Calculated properties

HISS run on Ti2IrN (R-3m) finished: theoretical band gap = 0.00 eV
PET-OMat-S (machine-learned potential) run on HfNb2C2N (#156) finished: shear modulus (Hill average) = 156.5 GPa, Young's modulus (Hill average) = 390.6 GPa, elastic constant C11 = 456.2 GPa, elastic constant C12 = 147.1 GPa, elastic constant C13 = 170.2 GPa, elastic constant C33 = 434.5 GPa
WC run on Sc2S (#164), +2.4% uniaxial strain along [1-100] finished: density of states within about 0.2 eV of the Fermi level = 1.059 states/eV per atom, mean Fermi velocity = 2.156 10⁵ m/s, energy relative to the unstrained cell = 4.042 meV/atom, uniaxial stress, positive in tension = 2.522 GPa
r2SCAN+D3(BJ) run on GaCl2Br (C2/m), at 3 GPa finished: longest distance from Br to its first shell of neighbours = 2.256 Å, change in volume = -16.31 %
DFT-PBEsol run on Zn3SSeTe (Cm) finished: volume = 22.9 Å³/atom
TM run on LaPd4Zn (#65) finished: energy of formation = -0.66 eV/atom
optB88-vdW run on 1T-tantalum disulphide, +3.6% uniaxial strain along [11-20], other dimensions held finished: density of states within about 0.2 eV of the Fermi level = 0.589 states/eV per atom, mean Fermi velocity = 4.698 10⁵ m/s, energy relative to the unstrained cell = 12.93 meV/atom, uniaxial stress, positive in tension = 5.461 GPa
BEEF-vdW run on ordered CaPd2Si0.5Ge0.5P (#38) finished: density of states within about 0.2 eV of the Fermi level = 0.421 states/eV per atom